| compound | symmetry | method | remark | result |
|---|---|---|---|---|
| InPt₃Sc₂ | P3̄m1 | r2SCAN meta-GGA | - | interband ε2 (3 eV) 6.5; interband ε2 (5 eV) 12 |
| AgCu₂Pt₉ | P4/mmm | r2SCAN meta-GGA | - | plasma frequency 5.80 eV; rms Fermi velocity 4.78 ×10⁵ m/s; resistivity times mean free path 8.00 ×10⁻¹⁶ Ω m²; lowest plasma frequency 5.66 eV; highest plasma frequency 5.86 eV; resistivity times mean free path along best axis 7.88 ×10⁻¹⁶ Ω m² |
| Ga₄Mg₂La | Immm | r2SCAN meta-GGA | - | colour CIELAB (L*) 78; colour CIELAB (a*) 1; colour CIELAB (b*) -4; colour CIELAB (C*) 4 |
| Sr₅O₁₃P₃ | P6₃/m | r2SCAN shifted to the HSE06 gap | - | refractive index at 589 nm (across c) 1.65; refractive index at 589 nm (along c) 1.63 |
| NpCrNa₂O₆ | P2₁/c | r2SCAN meta-GGA | - | formation energy -2.5 eV/atom |
| CaAu6Si2 | P4/mmm | r2SCAN meta-GGA | - | nearest neighbours (Si–Si) 2.37 Å; nearest neighbours (Au–Si) 2.48 Å; nearest neighbours (Au–Au) 2.93 Å; nearest neighbours (Ca–Au) 3.19 Å |
| Au₃CuBa₃ | Imm2 | r2SCAN meta-GGA | - | volume 31 Å³/atom |
| CuPdCaGe₂ | I4̄m2 | r2SCAN meta-GGA | - | interband ε2 (3 eV) 12; interband ε2 (5 eV) 6.6 |
| RuO₂F₂ | P4₁2₁2 | r2SCAN meta-GGA | - | permittivity at 633 nm (ε1) 0.88; permittivity at 633 nm (ε2) 5.6 |
| HgTl₃Rb₃F₈ | R3̄m | r2SCAN meta-GGA | - | nearest neighbours (Hg–F) 2.33 Å; nearest neighbours (Rb–F) 2.77 Å; nearest neighbours (Tl–F) 2.77 Å |
| FeAl2SnO6 | P1 | r2SCAN+U | - | electrons per atom (filled shells, Fe 3d) 6.2; band centre from the valence band top (filled shells, Fe 3d) -3.35 eV; electrons per atom (filled shells, Al 3p) 0.7; band centre from the valence band top (filled shells, Al 3p) -5.95 eV; electrons per atom (filled shells, Sn 5s) 0.6; band centre from the valence band top (filled shells, Sn 5s) -8.41 eV |
| In₃Au₄La | R3̄m | r2SCAN meta-GGA | - | colour CIELAB (L*) 85; colour CIELAB (a*) 1; colour CIELAB (b*) -3; colour CIELAB (C*) 3 |
| RuSi | Immm | r2SCAN meta-GGA | - | permittivity at 633 nm (ε1) 16; permittivity at 633 nm (ε2) 11 |
| SnPdAu₂ | P4/mmm | r2SCAN meta-GGA | - | states at Fermi level with spin-orbit coupling 0.43 per eV per atom |
| InZn₂RuBa | P4/mmm | r2SCAN meta-GGA | - | mean Bader basin volume (Ba) 28.3 Å³; mean Bader basin volume (Ru) 23.6 Å³; mean Bader basin volume (Zn) 22.3 Å³; mean Bader basin volume (In) 27.7 Å³ |
| CoNdAsO | P4/nmm | r2SCAN meta-GGA | metallic, and in good metals electrons carry most of the heat | bulk over shear modulus 1.92; longitudinal sound speed 4.89 km/s; transverse sound speed 2.71 km/s; mean sound speed 3.02 km/s; Debye temperature 352 K; minimum lattice thermal conductivity 0.88 W/(m K) |